Calculated properties

According to PBEsol, Zn at the Σ5 (001) twist GB in fcc Cu (one solute per 0.64 nm² of boundary area) (remark: the same calculation in r2SCAN missed its lab check) has a lowest segregation energy, referenced to a substitutional site in bulk Cu (negative values favour segregation) of -0.13 eV.